Computed values

Formula; Space group; Case; Functional; Result
WPd5Cu4; P4/mmm; (110) surface, 7.9 Å film; r²SCAN; "mean distance to the nearest neighbour 2.575 Å; distance between the film's outermost nuclei 6.061 Å; shortest distance between two atoms 2.547 Å"
Au4Ag; C2/m; (110) surface, 10.3 Å film; r²SCAN; "mean distance to the nearest neighbour 2.802 Å; distance between the film's outermost nuclei 9.341 Å; shortest distance between two atoms 2.733 Å"
Mn₅Nb₄Ta; #123; (101) face, 5.9 Å film; r²SCAN; "mean distance to the nearest neighbour 2.429 Å; distance between the film's outermost nuclei 5.079 Å; shortest distance between two atoms 2.323 Å"
Ru3CoAl4; I4/mmm; (100) surface, 8.3 Å film; r²SCAN; "mean distance to the nearest neighbour 2.518 Å; distance between the film's outermost nuclei 6.284 Å; shortest distance between two atoms 2.467 Å"
CaS₂Y; #194; (112̄0) face, 9.7 Å film; r²SCAN; "mean distance to the nearest neighbour 2.702 Å; distance between the film's outermost nuclei 7.807 Å; shortest distance between two atoms 2.627 Å"
BaSb₂Th; #166; (101̄0) face, 9.3 Å film; GGA-PBEsol; "mean distance to the nearest neighbour 3.159 Å; distance between the film's outermost nuclei 9.602 Å; shortest distance between two atoms 2.986 Å"
AgInMg₂Se₄; #8; (010) face, 10.6 Å film; HSE; "mean distance to the nearest neighbour 2.538 Å; distance between the film's outermost nuclei 9.230 Å; shortest distance between two atoms 2.449 Å"
HgGaTeI; P3m1; sheet, 1 layer; HSE06+D3; "mean distance to the nearest neighbour 2.668 Å; height between the outermost atoms 5.501 Å; lattice constant a 4.145 Å"